First-principles data

Task: estimate the PBEsol ΔSCF on r²SCAN+rVV10 geometries result for a Cl atom (bonded to Si; Cl-Si 2.18 Å) of intact adsorbed SiH2Cl2 on silicon (100) surface (2×1) whose dimers each carry one hydrogen atom and one NH$_2$ group, with all the groups on the same side of the row (coverage 0.85 per nm²) (remark: its lab check passed, but had no case like this; at best metastable, as a reacted form is lower).
Answer: Cl 2p3/2 binding energy (referenced to the vacuum level of the adsorbate-free surface, calibrated to one measured line) 202.73 eV